First-principles data

[r2SCAN meta-GGA] Nb6RuPd (Pm-3, #200): number of 4d electrons per niobium atom in filled states = 4.2, niobium 4d band centre (filled states only, Fermi level at zero) = -2.12 eV, number of 4d electrons per ruthenium atom in filled states = 7.2, ruthenium 4d band centre (filled states only, Fermi level at zero) = -2.62 eV, number of 4d electrons per palladium atom in filled states = 9.0, palladium 4d band centre (filled states only, Fermi level at zero) = -4.03 eV
[r²SCAN+rVV10] ZnTlSb (Pnma, #62): electron effective mass mn* (density of states) = 0.66 m0, effective density of states at the conduction band edge at 300 K = 1.3e+19 per cm³, spacing of the two lowest CBs = 0.00 eV, hole effective mass = 0.29 m0, density of states effective mass of holes = 1.0 m0, effective valence band density of states (300 K) = 2.6e+19 per cm³